[PBE] MgCuSe2 (#156), +1.5% shear, axes [11-20] and [0001]: density of states at the Fermi level = 0.607 states/eV per atom, mean carrier speed at the Fermi energy = 3.208 10⁵ m/s, strain-induced change in total energy = 0.123 meV per atom, shear stress σ_s = 0.110 GPa